PBEsol gives orthorhombic ordered Hf0.5Ti1.5N [Pmn21, no. 31] a mean atomic volume of 12.8 Å³/atom.